DFT results

At the DFT-r2SCAN level, the (10-11) face of Rb2O (R-3m) (18.2 Å thick layer) shows an ionization potential (IP) of 1.61 eV.
According to rSCAN, Hg3Zn3STe5 (P3m1) (remark: doubtful: it includes the strain energy of another functional's geometry) has an enthalpy of formation of -0.37 eV/atom.
At the DFT (LDA) level, TaSnSe4 (P2/m) (remark: doubtful: it includes the strain energy of another functional's geometry) shows an enthalpy of formation of -0.53 eV/atom.
According to DFT (LDA), Al substituting for In in Sc3In2N5 (R-3m) (1 in 6) has a substitution energy E_sub of -2.59 eV.
According to LAK, Nb substituting for Zr in Ba2ZrSnO6 (P4/mmm) (1 in 4) (remark: doubtful: it includes the strain energy of another functional's geometry) has a substitution energy E_sub of 2.96 eV.
At the DFT-PBEsol level, the (11-20) face of InAlAsSb (R3m) (4.4 Å thick layer) shows an EA of 3.77 eV.
At the DFT (LDA) level, a sheet of WSSe (P-3m1) (4 layers) shows an ionization potential (IP) of 4.43 eV.
According to DFT-PBEsol, the (11-20) surface of InGaAsSb (P3m1) (8.7 Å film) (remark: doubtful: it includes the strain energy of another functional's geometry) has a surface energy per unit area of 0.33 J m-2.
According to DFT (LDA), a nanosheet of As2O3 (P21/c) (number of layers: 1) has an ionization potential (IP) of 6.12 eV.
According to PET-MAD-S 1.6 (machine-learned potential), the (001) surface of BiPO4 (Cmcm) (3.6 Å film) has a surface energy per unit area of 0.43 J m-2.
At the SevenNet-l3i5 (machine-learned potential) level, AuInAsCl (Pmn21) shows a V/N of 23.7 Å³ per atom.
At the DFT-PBEsol level, the (100) face of PdF4 (I41md) (9.9 Å thick layer) shows a surface energy per unit area of 0.65 J m-2.
According to SCAN, the (11-20) surface of GeSnSTe (R3m) (8.3 Å film) has a calculated electronic band gap of 1.01 eV.
According to DFT-PBEsol, Bi_Zr in ZrTi2N3 (P-3m1) (substituted fraction x = 1/4) has a DOS near EF (about ±0.4 eV) of 0.368 states/eV per atom.
According to DFT-r2SCAN, Be2GeSiAs4 (I-4) has an a-axis lattice constant of 5.376 Å and a length of lattice vector c of 10.73 Å.
According to WC, Te substituting for Se in Mg3S2Se (P-3m1) (1 in 4) (remark: doubtful: it includes the strain energy of another functional's geometry) has a substitution energy E_sub of 1.47 eV.